Simulation summary

With binary-encounter-Bethe (BEB) theory on G0W0 levels//ωB97X-D3(BJ), we obtain for gaseous SiCl(SH) (name: chloro(sulfanyl)silicon) (remark: not checked against measurements) a peak position of the electron-impact ionization cross section of 60 eV.
With binary-encounter-Bethe (BEB) theory on G0W0 levels//ωB97X-D3(BJ), we obtain for gaseous SnCl(OH)3 (name: chlorotrihydroxotin) (remark: not checked against measurements) a peak position of the electron-impact ionization cross section of 82 eV.
With binary-encounter-Bethe (BEB) theory on G0W0 levels//ωB97X-D3(BJ), we obtain for gaseous GaMe(NEt2) (name: (diethylamido)(methyl)gallium) (remark: not checked against measurements) a peak position of the electron-impact ionization cross section of 72 eV.
With binary-encounter-Bethe (BEB) theory on G0W0 levels//ωB97X-D3(BJ), we obtain for gaseous [LiH]2 (name: lithium hydride dimer) (remark: not checked against measurements) a peak position of the electron-impact ionization cross section of 41 eV.
With binary-encounter-Bethe (BEB) theory on G0W0 levels//ωB97X-D3(BJ), we obtain for gaseous Sb(CF3)Cl2 (name: dichloro(trifluoromethyl)antimony) (remark: not checked against measurements) a peak position of the electron-impact ionization cross section of 81 eV.
Calculations on gaseous POBr3 (name: tribromooxophosphorus) with binary-encounter-Bethe (BEB) theory on G0W0 levels//ωB97X-D3(BJ) (remark: not checked against measurements) yield a peak position of the electron-impact ionization cross section of 68 eV.
Calculations on gaseous SeHF (name: fluorohydridoselenium) with binary-encounter-Bethe (BEB) theory on G0W0 levels//ωB97X-D3(BJ) (remark: not checked against measurements) yield a peak position of the electron-impact ionization cross section of 78 eV.
With binary-encounter-Bethe (BEB) theory on G0W0 levels//ωB97X-D3(BJ), we obtain for gaseous Sn(tBu)(NMe2)2 (name: (tert-butyl)bis(dimethylamido)tin) (remark: not checked against measurements) a peak position of the electron-impact ionization cross section of 69 eV.
Calculations on gaseous Si(OMe)3(dmae) (name: (2-dimethylaminoethoxy)trimethoxysilane) with binary-encounter-Bethe (BEB) theory on Hartree-Fock orbitals with an ωB97M-V threshold (remark: not checked against measurements) yield a peak position of the electron-impact ionization cross section of 84 eV.
Calculations on gaseous AsHI (name: hydridoiodoarsenic) with binary-encounter-Bethe (BEB) theory on G0W0 levels//ωB97X-D3(BJ) (remark: not checked against measurements) yield a peak position of the electron-impact ionization cross section of 52 eV.
Calculations on gaseous NSi2H6 (name: disilylaminyl radical) with binary-encounter-Bethe (BEB) theory on G0W0 levels//ωB97X-D3(BJ) (remark: not checked against measurements) yield a peak position of the electron-impact ionization cross section of 65 eV.
Calculations on gaseous NMe2 (name: dimethylaminyl radical) with binary-encounter-Bethe (BEB) theory on G0W0 levels//ωB97X-D3(BJ) (remark: not checked against measurements) yield a peak position of the electron-impact ionization cross section of 76 eV.
Calculations on gaseous CHFClBr (name: bromochlorofluoromethane) with binary-encounter-Bethe (BEB) theory on G0W0 levels//ωB97X-D3(BJ) (remark: not checked against measurements) yield a peak position of the electron-impact ionization cross section of 76 eV.
Calculations on gaseous S(NHMe)(NEtMe) (name: (ethylmethylamido)(methylamido)sulfur) with binary-encounter-Bethe (BEB) theory on G0W0 levels//ωB97X-D3(BJ) (remark: not checked against measurements) yield a peak position of the electron-impact ionization cross section of 72 eV.
With binary-encounter-Bethe (BEB) theory on G0W0 levels//ωB97X-D3(BJ), we obtain for gaseous SbF2Cl (name: chlorodifluoroantimony) (remark: not checked against measurements) a peak position of the electron-impact ionization cross section of 84 eV.
Calculations on gaseous Ga(OMe)3 (name: trimethoxogallium) with binary-encounter-Bethe (BEB) theory on G0W0 levels//ωB97X-D3(BJ) (remark: not checked against measurements) yield a peak position of the electron-impact ionization cross section of 85 eV.
Calculations on gaseous SiMe(NCO) (name: (isocyanato)(methyl)silicon) with binary-encounter-Bethe (BEB) theory on G0W0 levels//ωB97X-D3(BJ) (remark: not checked against measurements) yield a peak position of the electron-impact ionization cross section of 74 eV.
Calculations on gaseous Al(nPr)Cl2 (name: dichloro(propyl)aluminium) with binary-encounter-Bethe (BEB) theory on G0W0 levels//ωB97X-D3(BJ) (remark: not checked against measurements) yield a peak position of the electron-impact ionization cross section of 68 eV.
With binary-encounter-Bethe (BEB) theory on G0W0 levels//ωB97X-D3(BJ), we obtain for gaseous InH3 (name: indium trihydride) (remark: not checked against measurements) a peak position of the electron-impact ionization cross section of 70 eV.
With binary-encounter-Bethe (BEB) theory on G0W0 levels//ωB97X-D3(BJ), we obtain for gaseous ZnCl(OH) (name: chloro(hydroxo)zinc) (remark: not checked against measurements) a peak position of the electron-impact ionization cross section of 87 eV.
With binary-encounter-Bethe (BEB) theory on G0W0 levels//ωB97X-D3(BJ), we obtain for gaseous Ge(iPr)Cl3 (name: trichloro(isopropyl)germane) (remark: not checked against measurements) a peak position of the electron-impact ionization cross section of 70 eV.
Calculations on gaseous SnMe2Br2 (name: dibromodimethyltin) with binary-encounter-Bethe (BEB) theory on G0W0 levels//ωB97X-D3(BJ) (remark: not checked against measurements) yield a peak position of the electron-impact ionization cross section of 62 eV.
With binary-encounter-Bethe (BEB) theory on G0W0 levels//ωB97X-D3(BJ), we obtain for gaseous GeH2 (name: germylene) (remark: not checked against measurements) a peak position of the electron-impact ionization cross section of 51 eV.
With binary-encounter-Bethe (BEB) theory on G0W0 levels//ωB97X-D3(BJ), we obtain for gaseous SiMe2I2 (name: diiododimethylsilane) (remark: not checked against measurements) a peak position of the electron-impact ionization cross section of 58 eV.
Calculations on gaseous BH3(CO) (name: carbonyltrihydridoboron) with binary-encounter-Bethe (BEB) theory on G0W0 levels//ωB97X-D3(BJ) (remark: not checked against measurements) yield a peak position of the electron-impact ionization cross section of 78 eV.
With binary-encounter-Bethe (BEB) theory on G0W0 levels//ωB97X-D3(BJ), we obtain for gaseous PH2(hmds) (name: (bis(trimethylsilyl)amino)phosphine) (remark: not checked against measurements) a peak position of the electron-impact ionization cross section of 68 eV.
With binary-encounter-Bethe (BEB) theory on G0W0 levels//ωB97X-D3(BJ), we obtain for gaseous SnMeCl (name: chloro(methyl)tin) (remark: not checked against measurements) a peak position of the electron-impact ionization cross section of 60 eV.
With binary-encounter-Bethe (BEB) theory on G0W0 levels//ωB97X-D3(BJ), we obtain for gaseous BH(NH3) (name: amminehydridoboron) (remark: not checked against measurements; a ground state's spin is unsure) a peak position of the electron-impact ionization cross section of 58 eV.
With binary-encounter-Bethe (BEB) theory on G0W0 levels//ωB97X-D3(BJ), we obtain for gaseous Ga(O2CH) (name: (formato)gallium) (remark: not checked against measurements) a peak position of the electron-impact ionization cross section of 88 eV.
Calculations on gaseous AlH3(SMe2) (name: (dimethyl sulfide)trihydridoaluminium) with binary-encounter-Bethe (BEB) theory on G0W0 levels//ωB97X-D3(BJ) (remark: not checked against measurements) yield a peak position of the electron-impact ionization cross section of 63 eV.
With binary-encounter-Bethe (BEB) theory on G0W0 levels//ωB97X-D3(BJ), we obtain for gaseous CH2=NH (name: methanimine) (remark: not checked against measurements) a peak position of the electron-impact ionization cross section of 79 eV.
With binary-encounter-Bethe (BEB) theory on G0W0 levels//ωB97X-D3(BJ), we obtain for gaseous [InI3]2 (name: indium triiodide dimer) (remark: not checked against measurements) a peak position of the electron-impact ionization cross section of 56 eV.